First-principles data

CaLaO(BO3) [R3]; hybrid DFT (HSE06); calculated minimum direct band gap: 5.61 eV